Computed values

anatase HfO2 (I41/amd); PBE; ΔE (vs. Pca21 phase): -34.59 meV/atom